Q: What does HISS give for the (110) surface of Ti4AuIn3 in P4/mmm (10.4 Å film)?
A: The workfunction is 4.18 eV.

Q: What does DFT-r2SCAN give for a neutral Al-on-P antisite (Al_P) in AlAsGaP in Pmm2, #25 (32-atom cell, from the pure elements)?
A: The E_form is 3.85 eV.

Q: What does DFT-PBEsol give for Fe₄Mo (110) in I4/m, #87 (18.0 Å film)?
A: The workfunction is 4.19 eV.

Q: What does LDA (VWN) give for Ba₄H₃N₃Sr₂ in C2/m, #12 (remark: doubtful: it includes the strain energy of another functional's geometry)?
A: The Ba₂NH–Sr₂NH mixing energy (P3̄m1 endmembers as reference) is 3.505 meV per atom.

Q: What does EV93 give for zircon gadolinium vanadate?
A: The maximum atom-resolved spin moment is 6.757 μB.

Q: What does HSEsol give for the (101) surface of Ba3Ti2O6 in I4/mmm (11.7 Å film) (remark: doubtful: it includes the strain energy of another functional's geometry)?
A: The γ_surf is 0.95 J/m^2.

Task: estimate the HISS+SOC result for AuZn (001) in P2₁3, #198 (5.0 Å film) (remark: doubtful: it includes the strain energy of another functional's geometry).
Answer: γ_surf 0.92 J/m^2

Task: estimate the BEEF-vdW result for a Ga atom occupying a Cd lattice site (Ga_Cd) in CdMg₃O₄ in Pmn2₁, #31 (1 in 4).
Answer: calculated maximum gap around the Fermi energy 2.250 eV and calculated ε(lowest unoccupied) − ε(highest occupied) 0.000 eV

Task: estimate the r²SCAN+rVV10 result for N₂PSnZr₄ (112̄0) in P6̄m2, #187 (8.3 Å film).
Answer: γ_surf 1.96 J/m^2

Q: What does r²SCAN+rVV10 give for Al₆CuNi₃ in Amm2, #38 (remark: doubtful: it includes the strain energy of another functional's geometry)?
A: The E_form is -0.43 eV per atom.

Task: estimate the DFT-HSE06 result for Bi₄SY₅ in I4/m, #87.
Answer: density of states within about 0.2 eV of the Fermi energy 0.209 states/eV per atom

Task: estimate the DFT-HSE06 result for MgCu2SiSe3Te in Cm.
Answer: calculated maximum gap around the Fermi energy 1.807 eV and calculated ε(lowest unoccupied) − ε(highest occupied) 1.807 eV

Q: What does DFT-HSE06 give for Fe substituting for Ni (site 2 of 3) in Co3Pd2Ni3 in P3m1 (16.7% Fe) (remark: doubtful: the cell isn't fully relaxed)?
A: The density of states within about 0.4 eV of the Fermi energy is 0.453 states/eV per atom, the degree of spin polarisation around EF is -46.52 %, the total magnetic moment per cell is 20.55 μB and the maximum atom-resolved spin moment is 3.405 μB.

Task: estimate the MACE-MPA-0 (machine-learned potential) result for a neutral Al-on-Sb antisite (Al_Sb) (site 1 of 4) in AlAsGa₄Sb₄ in Imm2, #44 (30-atom cell, from the pure elements).
Answer: E_form 1.35 eV

Q: What does DFT-r2SCAN give for a neutral As vacancy defect (Vac_As) (site 1 of 3) in As₇In₈Sb in P4̄m2, #115 (32-atom cell)?
A: The calculated maximum gap around the Fermi energy is 0.442 eV and the calculated ε(lowest unoccupied) − ε(highest occupied) is 0.000 eV.

Q: What does DFT-HSE06 give for a neutral Te-on-Br antisite (Te_Br) in a sheet of BrRhTe (36-atom cell)?
A: The calculated maximum gap around the Fermi energy is 0.499 eV and the calculated ε(lowest unoccupied) − ε(highest occupied) is 0.000 eV.